DFT results

We ran r2SCAN meta-GGA on ScTi3Mn4 [Im-3m] (non-spin-polarized) and found that its formation energy is 0.17 eV per atom. We ran r2SCAN meta-GGA on ScMoO2 [P-1] and found that its formation energy is -2.68 eV per atom. We ran r2SCAN meta-GGA on La3Ag3Al2 [P2_1/m] and found that its formation energy is -0.38 eV per atom. We ran r2SCAN meta-GGA on LiLuScTaO6 [R3] and found that its formation energy is -3.36 eV per atom. We ran r2SCAN+U on Ti2GeO3 [Amm2] and found that its formation energy is -2.57 eV per atom. We ran r2SCAN meta-GGA on Ag2OF [Pbam] and found that its formation energy is -0.63 eV per atom. When Mg2Nb3W5 [P2_1/m] is calculated with r2SCAN meta-GGA, the formation energy is 0.00 eV per atom. When MnFe3B2 [Pmmn] is calculated with r2SCAN meta-GGA, the formation energy is -0.26 eV per atom. When Re3Be4B4 [I4/mmm] is calculated with r2SCAN meta-GGA, the formation energy is -0.07 eV per atom. We ran r2SCAN+rVV10 on ZnCr2ZrSe6 [P2/m] and found that its formation energy is -1.06 eV per atom. We ran r2SCAN+rVV10 on Fe5AgSe2 [Amm2] and found that its formation energy is 0.00 eV per atom. We ran r2SCAN meta-GGA on Al3B [Cmcm] and found that its formation energy is 0.13 eV per atom. When ErY3Cu4Ge4 [P6_3mc] is calculated with r2SCAN+rVV10, the formation energy is -0.78 eV per atom. We ran r2SCAN meta-GGA on Zr2W3B3 [P2_1/m] and found that its formation energy is -0.56 eV per atom. We ran r2SCAN+rVV10 on ScInHfS5 [P-1] and found that its formation energy is -1.59 eV per atom. We ran r2SCAN+U on NiSc2O4 [P-1] and found that its formation energy is -3.12 eV per atom.